First-principles data

Compound & Symmetry & Theory & Reciprocal of the direction-averaged inverse hole effective mass [m0] \\
\hline
rhombohedral SnSi$_{3}$O$_{8}$ & R3m & DFT-LDA & 1.858 \\